Relaxed structures from a DFT study of MeSH adsorbed on bare monoclinic ZrO2(-111)

They can include metastable forms and reference structures, such as a clean host or a free molecule. Learned potentials proposed many of the starting structures, and made any amorphous part.

A slab (CH4O72SZr36), relaxed in r2SCAN+rVV10 with the first 36 atoms held:
114
Lattice="11.9703 0 0 -4.9808 11.1149 0 0 0 30" pbc="T T F"
O 8.003 3.232 5
O 2.352 6.937 5
O -3.298 10.642 5
O 10.682 0.442 5.446
O 5.032 4.147 5.446
O -0.619 7.852 5.446
O 4.436 0.532 5.537
O -1.214 4.237 5.537
O 5.106 7.942 5.537
O 8.232 0.659 5.926
Zr 9.528 2.347 5.899
O 2.582 4.364 5.926
Zr 3.877 6.052 5.899
O -3.069 8.069 5.926
Zr -1.773 9.757 5.899
O 1.8 2.027 6.142
O 8.12 5.732 6.142
O 2.47 9.437 6.142
Zr 3.832 2.599 6.155
Zr -1.819 6.304 6.155
Zr 4.501 10.009 6.155
Zr 6.307 0.128 6.431
Zr 0.589 0.353 6.428
Zr 0.657 3.833 6.431
Zr 6.909 4.058 6.428
Zr 6.976 7.538 6.431
Zr 1.258 7.763 6.428
O 5.876 2.143 6.948
O 0.226 5.848 6.948
O 6.546 9.553 6.948
O -0.562 2.257 7.149
O 5.758 5.962 7.149
O 0.108 9.667 7.149
O 8.593 3.098 7.498
O 2.943 6.803 7.498
O -2.708 10.508 7.498
O 3.773 2.966 8.139
O -1.874 6.661 8.139
O 4.45 10.373 8.136
O 6.691 0.215 8.51
O 1.048 3.921 8.513
O 7.365 7.626 8.509
O 0.243 0.305 8.74
O 6.562 4.012 8.737
O 0.909 7.711 8.739
Zr -0.104 5.77 9.049
Zr 6.212 9.478 9.049
Zr 5.529 2.077 9.062
O 4.246 0.469 9.192
O -1.4 4.179 9.194
O 4.915 7.887 9.183
Zr -0.273 2.296 9.288
Zr 6.039 5.998 9.286
Zr 0.392 9.704 9.285
Zr 8.62 3.608 9.513
Zr 2.966 7.318 9.513
Zr -2.683 11.02 9.518
O 9.746 1.722 9.611
O 4.095 5.435 9.622
O -1.561 9.131 9.607
Zr 8.449 0.127 9.748
Zr 2.817 3.823 9.78
Zr -2.849 7.539 9.754
O 1.779 1.895 10.081
O 8.095 5.598 10.073
O 2.445 9.308 10.062
O 7.305 1.978 10.283
O 1.649 5.681 10.303
O -4.006 9.386 10.298
O 4.551 2.923 10.676
O -1.09 6.64 10.673
O 5.231 10.341 10.673
O -0.244 2.825 11.307
O 6.084 6.57 11.298
O 0.418 10.226 11.306
O 3.249 7.372 11.649
O 8.922 3.65 11.653
O -2.4 11.047 11.652
O 8.112 0.058 11.851
O 2.477 3.766 11.897
O -3.187 7.465 11.861
Zr 7.756 5.544 12.342
Zr 1.435 1.845 12.377
Zr 7.677 2.07 12.353
Zr 2.023 5.791 12.376
Zr 2.098 9.266 12.371
Zr -3.619 9.478 12.377
O 6.535 3.886 12.51
O 0.215 0.173 12.64
Zr 4.502 3.307 12.732
Zr -1.149 7.009 12.654
O 0.881 7.593 12.651
Zr 5.178 10.721 12.651
O 5.767 1.547 12.9
Zr -1.185 3.558 12.905
O 0.102 5.255 12.909
Zr 5.115 7.278 12.886
O 6.439 8.95 12.933
Zr -0.523 10.969 12.903
O 9.55 1.666 13.268
O 3.878 5.443 13.28
O -1.748 9.077 13.274
O 3.301 1.718 13.362
O -2.36 5.46 13.366
O 3.976 9.173 13.356
O 0.331 2.659 13.806
O 6.609 6.302 13.815
O 1.007 10.087 13.807
H 5.858 4.959 14.926
H 7.535 3.178 15.022
S 5.242 3.824 15.389
H 6.517 1.805 15.549
C 6.745 2.858 15.705
H 7.089 3.017 16.724

A slab (CH4O72SZr36), relaxed in r2SCAN+rVV10 with the first 36 atoms held:
114
Lattice="11.9703 0 0 -4.9808 11.1149 0 0 0 30" pbc="T T F"
O 8.003 3.232 5
O 2.352 6.937 5
O -3.298 10.642 5
O 10.682 0.442 5.446
O 5.032 4.147 5.446
O -0.619 7.852 5.446
O 4.436 0.532 5.537
O -1.214 4.237 5.537
O 5.106 7.942 5.537
O 8.232 0.659 5.926
Zr 9.528 2.347 5.899
O 2.582 4.364 5.926
Zr 3.877 6.052 5.899
O -3.069 8.069 5.926
Zr -1.773 9.757 5.899
O 1.8 2.027 6.142
O 8.12 5.732 6.142
O 2.47 9.437 6.142
Zr 3.832 2.599 6.155
Zr -1.819 6.304 6.155
Zr 4.501 10.009 6.155
Zr 6.307 0.128 6.431
Zr 0.589 0.353 6.428
Zr 0.657 3.833 6.431
Zr 6.909 4.058 6.428
Zr 6.976 7.538 6.431
Zr 1.258 7.763 6.428
O 5.876 2.143 6.948
O 0.226 5.848 6.948
O 6.546 9.553 6.948
O -0.562 2.257 7.149
O 5.758 5.962 7.149
O 0.108 9.667 7.149
O 8.593 3.098 7.498
O 2.943 6.803 7.498
O -2.708 10.508 7.498
O 3.775 2.965 8.139
O -1.874 6.669 8.13
O 4.446 10.367 8.139
O 6.697 0.215 8.51
O 1.046 3.916 8.51
O 7.359 7.628 8.508
O 0.245 0.306 8.736
O 6.56 4.008 8.737
O 0.91 7.714 8.738
Zr 5.539 2.071 9.047
Zr -0.1 5.771 9.05
Zr 6.209 9.477 9.049
O 4.247 0.474 9.181
O -1.397 4.174 9.193
O 4.917 7.883 9.209
Zr -0.275 2.292 9.288
Zr 6.042 5.998 9.289
Zr 0.393 9.703 9.288
Zr 8.62 3.612 9.514
Zr 2.961 7.3 9.526
Zr -2.681 11.026 9.516
O 9.741 1.721 9.604
O 4.095 5.427 9.613
O -1.553 9.135 9.624
Zr -2.854 7.538 9.743
Zr 8.451 0.131 9.754
Zr 2.793 3.841 9.769
O 1.782 1.896 10.08
O 8.099 5.599 10.064
O 2.454 9.295 10.074
O 7.299 1.982 10.297
O 1.648 5.685 10.295
O -4.001 9.396 10.293
O -1.121 6.619 10.642
O 4.56 2.933 10.67
O 5.24 10.356 10.67
O -0.25 2.799 11.311
O 6.086 6.528 11.308
O 0.446 10.284 11.295
O 8.919 3.647 11.652
O 3.266 7.34 11.687
O -2.385 11.06 11.659
O 8.123 0.056 11.856
O 2.46 3.775 11.874
O -3.182 7.471 11.851
Zr 2.117 9.255 12.347
Zr 1.443 1.854 12.384
Zr 7.696 2.068 12.375
Zr 7.765 5.549 12.373
Zr 2.049 5.784 12.437
Zr -3.607 9.486 12.372
O 0.848 7.613 12.476
Zr 4.528 3.305 12.648
O 6.56 3.872 12.64
Zr -1.147 7.017 12.611
O 0.233 0.179 12.672
Zr 5.188 10.717 12.651
O 5.787 1.535 12.935
Zr -1.183 3.566 12.898
O 0.098 5.262 12.859
Zr 5.156 7.261 12.91
O 6.442 8.957 12.895
Zr -0.505 10.972 12.9
O 3.999 5.32 13.237
O 9.563 1.669 13.275
O -1.742 9.08 13.274
O 3.319 1.754 13.365
O -2.339 5.46 13.367
O 3.987 9.174 13.356
O 0.351 2.698 13.814
O 6.681 6.374 13.809
O 0.994 10.017 13.806
H 0.314 8.089 15.123
H -0.311 6.392 15.235
S 2.094 6.557 15.172
H 2.026 5.295 15.631
C 0.425 7.111 15.601
H 0.326 7.22 16.678

A slab (CH4O72SZr36), relaxed in r2SCAN+rVV10 with the first 36 atoms held:
114
Lattice="11.9703 0 0 -4.9808 11.1149 0 0 0 30" pbc="T T F"
O 8.003 3.232 5
O 2.352 6.937 5
O -3.298 10.642 5
O 10.682 0.442 5.446
O 5.032 4.147 5.446
O -0.619 7.852 5.446
O 4.436 0.532 5.537
O -1.214 4.237 5.537
O 5.106 7.942 5.537
O 8.232 0.659 5.926
Zr 9.528 2.347 5.899
O 2.582 4.364 5.926
Zr 3.877 6.052 5.899
O -3.069 8.069 5.926
Zr -1.773 9.757 5.899
O 1.8 2.027 6.142
O 8.12 5.732 6.142
O 2.47 9.437 6.142
Zr 3.832 2.599 6.155
Zr -1.819 6.304 6.155
Zr 4.501 10.009 6.155
Zr 6.307 0.128 6.431
Zr 0.589 0.353 6.428
Zr 0.657 3.833 6.431
Zr 6.909 4.058 6.428
Zr 6.976 7.538 6.431
Zr 1.258 7.763 6.428
O 5.876 2.143 6.948
O 0.226 5.848 6.948
O 6.546 9.553 6.948
O -0.562 2.257 7.149
O 5.758 5.962 7.149
O 0.108 9.667 7.149
O 8.593 3.098 7.498
O 2.943 6.803 7.498
O -2.708 10.508 7.498
O 3.777 2.957 8.139
O -1.875 6.671 8.139
O 4.446 10.374 8.13
O 6.689 0.218 8.508
O 1.046 3.92 8.51
O 7.366 7.621 8.51
O 0.241 0.304 8.738
O 6.564 4.011 8.736
O 0.91 7.714 8.737
Zr 5.539 2.067 9.049
Zr -0.112 5.776 9.047
Zr 6.22 9.476 9.05
O 4.247 0.473 9.209
O -1.403 4.179 9.181
O 4.923 7.879 9.193
Zr -0.277 2.293 9.288
Zr 6.044 5.997 9.288
Zr 0.392 9.703 9.289
Zr 8.62 3.616 9.516
Zr 2.97 7.317 9.514
Zr -2.69 11.005 9.526
O 9.748 1.725 9.625
O 4.091 5.427 9.604
O -1.555 9.132 9.613
Zr 8.447 0.128 9.743
Zr 2.801 3.836 9.754
Zr -2.857 7.546 9.769
O 1.784 1.886 10.074
O 8.102 5.601 10.08
O 2.448 9.304 10.064
O 7.299 1.986 10.293
O 1.648 5.687 10.297
O -4.003 9.39 10.295
O 5.199 10.324 10.642
O 4.571 2.947 10.67
O -1.09 6.638 10.67
O -0.224 2.874 11.295
O 6.07 6.505 11.311
O 0.436 10.233 11.308
O 8.916 3.65 11.658
O 3.268 7.352 11.652
O -2.384 11.045 11.687
O 8.119 0.061 11.851
O 2.473 3.761 11.856
O -3.19 7.48 11.875
Zr 1.447 1.845 12.346
Zr 7.693 2.076 12.372
Zr 7.763 5.559 12.383
Zr 2.046 5.774 12.375
Zr 2.115 9.255 12.373
Zr -3.602 9.49 12.437
O 0.178 0.203 12.477
Zr -1.122 7.01 12.648
O 0.909 7.578 12.64
Zr 5.173 10.722 12.612
Zr 4.518 3.307 12.651
O 6.553 3.885 12.671
O 5.773 1.547 12.895
Zr -1.174 3.562 12.899
O 0.137 5.24 12.935
Zr 5.137 7.271 12.898
O 6.418 8.967 12.86
Zr -0.495 10.966 12.91
O -1.652 9.026 13.237
O 9.559 1.671 13.274
O 3.912 5.375 13.275
O 3.317 1.764 13.356
O -2.332 5.46 13.365
O 3.981 9.165 13.368
O 0.324 2.608 13.805
O 6.671 6.402 13.814
O 1.03 10.079 13.809
H 11.619 0.691 15.121
H 6.009 10.111 15.238
S -3.555 10.271 15.169
H -3.622 9.011 15.636
C 6.748 10.829 15.6
H 6.653 10.941 16.677

A slab (CH4O72SZr36), relaxed in r2SCAN+rVV10 with the first 36 atoms held:
114
Lattice="11.9703 0 0 -4.9808 11.1149 0 0 0 30" pbc="T T F"
O 8.003 3.232 5
O 2.352 6.937 5
O -3.298 10.642 5
O 10.682 0.442 5.446
O 5.032 4.147 5.446
O -0.619 7.852 5.446
O 4.436 0.532 5.537
O -1.214 4.237 5.537
O 5.106 7.942 5.537
O 8.232 0.659 5.926
Zr 9.528 2.347 5.899
O 2.582 4.364 5.926
Zr 3.877 6.052 5.899
O -3.069 8.069 5.926
Zr -1.773 9.757 5.899
O 1.8 2.027 6.142
O 8.12 5.732 6.142
O 2.47 9.437 6.142
Zr 3.832 2.599 6.155
Zr -1.819 6.304 6.155
Zr 4.501 10.009 6.155
Zr 6.307 0.128 6.431
Zr 0.589 0.353 6.428
Zr 0.657 3.833 6.431
Zr 6.909 4.058 6.428
Zr 6.976 7.538 6.431
Zr 1.258 7.763 6.428
O 5.876 2.143 6.948
O 0.226 5.848 6.948
O 6.546 9.553 6.948
O -0.562 2.257 7.149
O 5.758 5.962 7.149
O 0.108 9.667 7.149
O 8.593 3.098 7.498
O 2.943 6.803 7.498
O -2.708 10.508 7.498
O 3.772 2.948 8.136
O -1.874 6.657 8.139
O 4.441 10.354 8.138
O 6.692 0.212 8.511
O 1.042 3.921 8.512
O 7.361 7.626 8.513
O 0.239 0.299 8.734
O 6.56 4.01 8.739
O 0.912 7.71 8.737
Zr 5.542 2.069 9.047
Zr -0.108 5.773 9.049
Zr 6.212 9.477 9.047
O 4.253 0.47 9.211
O -1.397 4.177 9.209
O 4.924 7.879 9.226
Zr -0.279 2.287 9.288
Zr 6.041 5.997 9.31
Zr 0.392 9.696 9.29
Zr 8.616 3.611 9.515
Zr 2.97 7.308 9.523
Zr -2.683 11.016 9.517
O 9.736 1.72 9.595
O 4.082 5.424 9.596
O -1.562 9.129 9.6
Zr 8.447 0.128 9.752
Zr 2.797 3.828 9.754
Zr -2.852 7.534 9.757
O 1.775 1.885 10.066
O 8.102 5.599 10.068
O 2.45 9.294 10.076
O 7.295 1.985 10.291
O 1.649 5.688 10.302
O -4.005 9.387 10.299
O 4.566 2.947 10.66
O -1.083 6.649 10.669
O 5.24 10.363 10.661
O -0.265 2.777 11.313
O 6.043 6.45 11.34
O 0.409 10.188 11.315
O 8.899 3.639 11.656
O 3.262 7.344 11.692
O -2.4 11.045 11.66
O 8.108 0.06 11.842
O 2.445 3.738 11.843
O -3.187 7.459 11.856
Zr 1.431 1.835 12.38
Zr 7.68 2.066 12.374
Zr 7.742 5.541 12.379
Zr 2.041 5.756 12.379
Zr 2.099 9.247 12.377
Zr -3.616 9.469 12.377
Zr 4.505 3.287 12.643
Zr 5.178 10.731 12.636
O 0.226 0.16 12.677
O 6.546 3.857 12.706
Zr -1.139 6.997 12.651
O 0.895 7.566 12.678
O 5.756 1.517 12.867
Zr -1.189 3.551 12.905
O 0.112 5.23 12.873
O 6.423 8.944 12.904
Zr -0.519 10.954 12.91
Zr 5.126 7.277 12.973
O 9.547 1.66 13.281
O 3.905 5.29 13.256
O -1.755 9.067 13.284
O 3.305 1.743 13.368
O -2.333 5.452 13.362
O 3.974 9.219 13.352
O 0.334 2.663 13.81
O 6.704 6.385 13.824
O 1.006 10.07 13.813
S 4.173 7.159 15.631
H 4.977 6.114 15.887
H 6.205 8.41 15.969
H 4.724 9.393 16.122
C 5.199 8.45 16.383
H 5.219 8.337 17.464

A slab (CH4O72SZr36), relaxed in r2SCAN+rVV10 with the first 36 atoms held:
114
Lattice="11.9703 0 0 -4.9808 11.1149 0 0 0 30" pbc="T T F"
O 8.003 3.232 5
O 2.352 6.937 5
O -3.298 10.642 5
O 10.682 0.442 5.446
O 5.032 4.147 5.446
O -0.619 7.852 5.446
O 4.436 0.532 5.537
O -1.214 4.237 5.537
O 5.106 7.942 5.537
O 8.232 0.659 5.926
Zr 9.528 2.347 5.899
O 2.582 4.364 5.926
Zr 3.877 6.052 5.899
O -3.069 8.069 5.926
Zr -1.773 9.757 5.899
O 1.8 2.027 6.142
O 8.12 5.732 6.142
O 2.47 9.437 6.142
Zr 3.832 2.599 6.155
Zr -1.819 6.304 6.155
Zr 4.501 10.009 6.155
Zr 6.307 0.128 6.431
Zr 0.589 0.353 6.428
Zr 0.657 3.833 6.431
Zr 6.909 4.058 6.428
Zr 6.976 7.538 6.431
Zr 1.258 7.763 6.428
O 5.876 2.143 6.948
O 0.226 5.848 6.948
O 6.546 9.553 6.948
O -0.562 2.257 7.149
O 5.758 5.962 7.149
O 0.108 9.667 7.149
O 8.593 3.098 7.498
O 2.943 6.803 7.498
O -2.708 10.508 7.498
O 3.773 2.957 8.139
O -1.877 6.668 8.141
O 4.449 10.389 8.125
O 6.692 0.221 8.507
O 1.047 3.914 8.515
O 7.367 7.621 8.509
O 0.243 0.314 8.738
O 6.566 4.015 8.73
O 0.912 7.716 8.74
Zr 5.538 2.068 9.046
Zr -0.112 5.781 9.045
Zr 6.226 9.476 9.053
O 4.25 0.474 9.199
O -1.398 4.176 9.194
O 4.919 7.879 9.168
Zr -0.274 2.294 9.311
Zr 6.043 6.003 9.284
Zr 0.393 9.711 9.296
Zr 8.616 3.622 9.503
Zr 2.971 7.321 9.514
Zr -2.692 10.996 9.514
O 9.756 1.729 9.644
O 4.09 5.428 9.61
O -1.548 9.133 9.61
Zr 8.449 0.128 9.738
Zr 2.801 3.84 9.757
Zr -2.862 7.559 9.777
O 1.794 1.879 10.099
O 8.1 5.606 10.078
O 2.446 9.31 10.068
O 7.304 1.996 10.291
O 1.648 5.685 10.297
O -3.993 9.398 10.282
O 5.162 10.287 10.627
O 4.578 2.955 10.66
O -1.091 6.64 10.668
O -0.188 2.893 11.335
O 6.07 6.543 11.297
O 0.447 10.26 11.318
O 8.944 3.663 11.64
O 3.269 7.351 11.646
O -2.35 11.063 11.658
O 8.136 0.077 11.86
O 2.466 3.746 11.861
O -3.188 7.5 11.883
O 0.127 0.259 12.27
Zr 1.544 1.751 12.323
Zr 7.698 2.078 12.369
Zr 7.752 5.601 12.372
Zr 2.046 5.763 12.371
Zr 2.121 9.255 12.369
Zr -3.58 9.524 12.489
Zr 4.55 3.347 12.632
O 6.578 3.904 12.619
Zr -1.111 7.021 12.64
O 0.92 7.568 12.639
Zr 5.186 10.728 12.589
Zr -1.253 3.607 12.831
O 6.422 8.997 12.834
O 5.816 1.564 12.935
O 0.139 5.213 12.938
Zr 5.134 7.307 12.891
Zr -0.484 10.966 12.94
O -1.594 9.012 13.18
O 9.592 1.724 13.27
O 3.39 1.806 13.312
O 3.92 5.377 13.259
O -2.332 5.456 13.339
O 3.982 9.165 13.349
O 6.66 6.414 13.798
O 1.049 10.075 13.816
O 0.343 2.656 13.914
H 0.298 1.984 14.609
S -3.549 10.944 14.704
H -1.483 9.9 15.447
H 3.552 0.58 15.579
C -2.044 10.799 15.711
H -2.315 10.739 16.764
